Computed values

Within GGA-PBEsol, the (110) face of Mg3Sc4Hf intermetallic (P4/mmm, no. 123) (thickness t = 9.1 Å) is found to have a density of states within about 0.2 eV of the Fermi energy of 1.410 states/eV per atom.

Within GGA-PBEsol, the (010) surface of Mn6Co5Ge (Cmmm) (12.1 Å film) is found to have an electron work function of 4.84 eV.